DFT results

MgLuYAl (F-43m), (110) surface, 7.6 Å film / DFT (PBE) / work function Φ: 3.8 eV
WMo2C3 (P-6m2), (11-20) surface plane, 8.6 Å slab / DFT (PBEsol) / work function Φ: 4.2 eV
body-centered cubic molybdenum, (001) surface plane, 6.3 Å slab / DFT (PBEsol) / work function Φ: 3.9 eV [experiment: work function = 4.53 eV (bcc, single crystal, (001) face)]
Hg3Li (P6_3/mmc), (0001) surface plane, 4.8 Å slab / DFT (r2SCAN) / work function Φ: 3.7 eV
Zr2N (P4_2/mnm), (001) surface plane, 6.6 Å slab / DFT (PBEsol) / work function Φ: 3.1 eV
La2Bi (I4/mmm), (100) surface plane, 9.3 Å slab / AM05 / work function Φ: 2.1 eV
Re3Co, (10-10) slab, with a thickness of about 9 Å / DFT (r2SCAN) / work function Φ: 4.7 eV
HfSTe, sheet / DFT (PBE) (remark: doubtful) / work function Φ: 4.7 eV
CsCl-type PdIn, (110) surface plane, 13.8 Å slab / BLYP / work function Φ: 4.0 eV
TiSnSe4 (P2/m), two-dimensional structure, 2 ML / optB88-vdW / work function Φ: 5.9 eV
PtPdSe4 (P21/c), (010) surface, 11.6 Å film / DFT (PBEsol) / work function Φ: 5.0 eV
Fe2CoNi (Cmcm), (001) surface plane, 4.1 Å slab / DFT (PBEsol) / work function Φ: 4.8 eV
W3Ni (Pm-3m), (111) surface plane, 6.7 Å slab / DFT (PBEsol) / work function Φ: 5.1 eV
NbSiAs, (100) film, about 10 Å thick, with N for the outermost As / DFT (PBEsol) / work function Φ: 4.4 eV
indium bismuthide, (100) slab, thickness ~10 Å, P replacing the outermost Bi atoms / DFT (PBE) / work function Φ: 4.3 eV
Y3Ru (Pnma), (010) surface plane, 13.6 Å slab / PW91 / work function Φ: 1.9 eV
GeSb2Se4 (R3m), two-dimensional structure, 2 ML / DFT (LDA) (remark: doubtful) / work function Φ: 4.7 eV
InGaAlSb3 (Imm2), (100) surface plane, 6.7 Å slab / DFT (PBEsol) (remark: doubtful) / work function Φ: 4.7 eV
NbZrS2Te2 (P2/m), two-dimensional structure, 2 ML / r²SCAN+D3(BJ) / work function Φ: 4.9 eV
CoTi (Pm-3m), (110) surface, 6.2 Å film / DFT (LDA) (remark: doubtful) / work function Φ: 4.3 eV
Hf3Zr3SiC2N3 (Cm), (010) surface, 5.0 Å film / DFT (PBEsol) / work function Φ: 3.3 eV
ordered CoGe0.5Si0.5 (P2_1), (001) surface plane, 9.0 Å slab / LAK / work function Φ: 4.5 eV
HfMoSi (Pnma), (010) surface plane, 5.2 Å slab / DFT (PBE) / work function Φ: 4.0 eV
InBNSb (R3m), (11-20) surface plane, 9.0 Å slab / DFT (r2SCAN) / work function Φ: 4.5 eV
MnP-type nickel monosilicide (Pnma), (001) surface plane, 13.7 Å slab / DFT (PBE) / work function Φ: 4.4 eV [experiment: NiSi (Pnma): work function = 4.82 eV]
RuCo2 (P-3m1), (0001) surface plane, 12.5 Å slab / DFT (PBE) / work function Φ: 5.0 eV
ScSe, (110) film, about 12 Å thick / DFT (PBE) / work function Φ: 3.1 eV
TiNbO4 (Cmmm), (100) surface plane, 10.0 Å slab / DFT (r2SCAN) / work function Φ: 4.8 eV
CoNi2Si6 (I4/mmm), (100) surface plane, 7.6 Å slab / DFT (PBEsol) / work function Φ: 5.0 eV
BiSb3Se6, Cd substituting for Sb (site 1 of 3) in a sheet, 1 in 6 / DFT (LDA) (remark: doubtful) / work function Φ: 5.9 eV
fcc cobalt, (111) surface plane, 10.0 Å slab / DFT (PBEsol) / work function Φ: 5.2 eV [experiment: Co (fcc, Fm-3m): work function = 5 eV]
ZrPtSi2 (Pmn2_1), (100) surface plane, 6.1 Å slab / DFT (PBEsol) / work function Φ: 4.3 eV